Simulation summary

Crystal  Symmetry  System  Method  Remark  Result
orthorhombic WMoO6  Pmn21, #31  2D form, 1 layer  vdW-DF2  -  formation enthalpy -2.2 eV atom⁻¹
monoclinic NbAs2  C2/m, #12  (100) surface, 12.2 Å film  revPBE  doubtful: it includes the strain energy of another functional's geometry  surface energy γ 1.3 J m⁻²